| Formula | Space group | System | Method | Result |
|---|---|---|---|---|
| Sn2GeSSe5 | Cm | - | DFT-LDA | cell volume per atom 23.2 Å³ per atom |
| MgY$_2$N (magnesium yttrium nitride) | P6$_3$/mmc, #194 | neutral Y antisite on the Mg site (Y$_\text{Mg}$), periodic cell with 32 atoms | HSE06 hybrid DFT | electronic density of states near the Fermi level (within about 0.4 eV) 0.722 states/eV per atom |